Computed values

Q: What does rVV10 give for trigonal TiP<sub>2</sub>O<sub>6</sub>F<sub>2</sub> (space group P-3m1) (+1.5% biaxial strain in the (0001) plane)?
A: The lowest zone-centre optic mode frequency (negative when imaginary) is 29.92 cm^-1.